Task: estimate the RPBE//r2SCAN+rVV10 result for the ligand transfer F* + TiCl4 → Cl* + TiFCl3, which hands Cl to a top Al atom (originally bonded to 6 F; already with 2 Cl in place of as many F) on α-AlF3(01-12) at the hexacoordinated surface site (1.92 nm^2 surface supercell) (remark: not checked against measurements; the ligand ends on another atom).
Answer: reaction energy (from the separated reactants to the separated products) 0.20 eV

Task: estimate the r2SCAN+rVV10 result for the reaction CH3* + H* → CH4(g) (recombinative desorption) at the two atoms of one dimer (Si-CH3 and Si-H) on 3C-SiC(001)-2×1 with the rest of the surface covered by H (periodic surface cell, 1.52 nm²) (remark: not checked against measurements; other bonds change too).
Answer: reaction energy (to the separated products) 2.83 eV, reaction energy (to the adsorbed products, before desorption) 2.65 eV and desorption energy of the gaseous product 0.18 eV

Q: What does rev-vdW-DF2 give for the reaction CO* → C* + O* on Al-terminated D023-ZrAl3(110) (remark: not checked against measurements)?
A: The reaction energy (each species adsorbed separately) is -1.55 eV.

Task: estimate the optB88-vdW//rev-vdW-DF2 result for the reaction Pt(cyclo[C(CH2)CHCHCHCH])* → Pt* + cyclo[C(CH2)CHCHCHCH]* on Pt(111) (remark: this method puts whole depositions too far uphill; an adsorbate's ring lies on the surface, and has nearly left its metal).
Answer: reaction energy (each species adsorbed separately) -0.07 eV